Computed values

We ran PET-MAD-S 1.6 (machine-learned potential) on Mg3ZnO4 (P-6m2) (at 3 GPa) and found that its Tr(κL)/3 at 300 K is 35.92 W/mK, its basal-plane (⊥ c) lattice thermal conductivity at T = 300 K is 30.47 W/mK, its lattice thermal conductivity parallel to c (300 K) is 46.83 W/mK and its lattice thermal conductivity (κxx + κyy + κzz)/3 at 300 K with one isotope per element is 37.84 W/mK. When CdIn2SiO6 (R3) is calculated with HSE06, the calculated E_gap is 3.0 eV.